{"compound": "a-InGaZnO4 model prepared by cooling at 270 K/ps", "system": "O atom (bonded to 2 In and 1 Ga; 3.26 Å from the defect) at an O vacancy holding one H (charge +1; as H on metal; the missing O was bonded to 2 In and 2 Zn; nearest metals Zn at 1.7 Å, Zn at 2.0 Å, In at 2.1 Å, In at 3.0 Å and In at 3.5 Å)", "method": "LAK on r²SCAN geometries", "remark": "such values missed their lab check; a learned potential made the glass", "¹⁷O C_Q [MHz]": 4.35}